First-principles data

According to HSE with exact exchange tuned to Koopmans' condition for each design, a hole in zircon HfSiO4 has an EST of 0.445 eV, a hopping energy barrier ΔE_hop of 0.120 eV, an optical ionisation energy of 1.95 eV and a remaining energy (after removal of the hole) of 0.000 eV.

According to HSE with exact exchange tuned to Koopmans' condition for each design, a hole in corundum Ga2O3 at strains of +1.3% and +1.3% has an EST of 0.741 eV, a hopping energy barrier ΔE_hop of 0.108 eV, an optical ionisation energy of 2.36 eV and a remaining energy (after removal of the hole) of 0.000 eV.

At the PBEsol with a tuned U level, a hole in rutile SnO2 at strains of +1.3% and −2.2% shows an EST of 0.139 eV, a hopping energy barrier ΔE_hop of 0.403 eV and an optical ionisation energy of 1.52 eV.

At the PBEsol+U level, a hole carrier in the corundum phase of Al2O3 with applied lattice strains of +1% and −2% shows an EST of 0.487 eV, a hopping energy barrier ΔE_hop of 0.483 eV and an optical ionisation energy of 2.46 eV.